DFT results

Q: What does r2SCAN give for a palladium dopant on a magnesium site in MgAl2O4 spinel?
A: The minimum Pd–O interatomic distance in charge state -1 is 2.03 Å, the Δr(Pd) from the lattice site, q = -1 is 0.32 Å, the minimum Pd–O interatomic distance in charge state -2 is 1.94 Å and the Δr(Pd) from the lattice site, q = -2 is 0.77 Å.